Simulation summary

Formula	Space group	Case	Functional	Remark	Result
Ba4HfTi3O12	I4mm	(310) surface	band alignment in G0W0 (on r2SCAN's bands)	from the mean of two faces 0.7 eV apart; a learned potential puts a cut that couldn't be used 0.15 J/m² lower; the crystal distorts in a learned potential	G0W0 ionization potential of the most stable surface 6.43 eV; electron affinity from one-shot GW 2.56 eV
YBiO4	I4_1/a	(123) surface	band alignment in G0W0 (on r2SCAN's bands)	-	G0W0 ionization potential of the most stable surface 7.32 eV; electron affinity from one-shot GW 4.73 eV
Mg2CdO3	P-3m1	(10-12) surface	band alignment in G0W0 (on r2SCAN's bands)	-	G0W0 ionization potential of the most stable surface 6.55 eV; electron affinity from one-shot GW 2.12 eV
Ba2BeSiO2N2	Pmna	(010) surface	band alignment in G0W0 (on r2SCAN's bands)	-	G0W0 ionization potential of the most stable surface 4.63 eV; electron affinity from one-shot GW -0.41 eV
CsY3F10	Fm-3m	(111) surface	band alignment in G0W0 (on r2SCAN's bands)	-	G0W0 ionization potential of the most stable surface 11.27 eV; E_vac − E_CBM (G0W0, most stable face) -0.13 eV
La3AlO6	Cmc2_1	(110) surface	band alignment in G0W0 (on r2SCAN's bands)	-	G0W0 ionization potential of the most stable surface 6.12 eV; E_vac − E_CBM (G0W0, most stable face) -0.75 eV
BaCaY2F10	I4/mmm	(101) surface	band alignment in G0W0 (on r2SCAN's bands)	-	G0W0 ionization potential of the most stable surface 10.90 eV; E_vac − E_CBM (G0W0, most stable face) 0.01 eV
Mg3Hg2Se5	I-4m2	(001) surface	band alignment in G0W0 (on r2SCAN's bands)	-	G0W0 ionization potential of the most stable surface 6.52 eV; electron affinity from one-shot GW 4.80 eV
Ba2HfO4	I4/mmm	(001) surface	band alignment in G0W0 (on r2SCAN's bands)	-	G0W0 ionization potential of the most stable surface 5.09 eV; electron affinity from one-shot GW -0.23 eV
HgSCl	P-3m1	(0001) surface	band alignment in G0W0 (on r2SCAN's bands)	about 1.8 eV less on a face of like energy; the crystal distorts in a learned potential	G0W0 ionization potential of the most stable surface 8.72 eV; electron affinity from one-shot GW 6.90 eV
CsYO2	P6_3/mmc	(0001) surface	band alignment in G0W0 (on r2SCAN's bands)	-	G0W0 ionization potential of the most stable surface 3.23 eV; electron affinity from one-shot GW -1.73 eV
AcSiSe3	P2_1/c	(011) surface	band alignment in G0W0 (on r2SCAN's bands)	-	G0W0 ionization potential of the most stable surface 6.13 eV; electron affinity from one-shot GW 2.41 eV
LaBO3	R-3c	(01-18) surface	band alignment in G0W0 (on r2SCAN's bands)	a learned potential puts a cut that couldn't be used 0.29 J/m² lower	G0W0 ionization potential of the most stable surface 6.63 eV; E_vac − E_CBM (G0W0, most stable face) -0.53 eV
ordered Ba0.75Sr0.25O2	P2/c	(100) surface	band alignment in G0W0 (on r2SCAN's bands)	-	G0W0 ionization potential of the most stable surface 6.21 eV; E_vac − E_CBM (G0W0, most stable face) 1.23 eV
NaLi2SF	P6_3/mmc	(10-10) surface	band alignment in G0W0 (on r2SCAN's bands)	-	G0W0 ionization potential of the most stable surface 6.26 eV; E_vac − E_CBM (G0W0, most stable face) 0.26 eV